First-principles data

According to SevenNet-l3i5 (machine-learned potential), LaYCu2O4 (P-3m1) (1 + 1 superlattice) has an average volume per atom of 17 Å³/atom. According to DFT-HSE06, ScInNb2S8 (P2) has a mean separation ⟨d⟩ between scandium and its 6 closest neighbors of 2.586 Å and a mean separation ⟨d⟩ between indium and its 6 closest neighbors of 2.631 Å.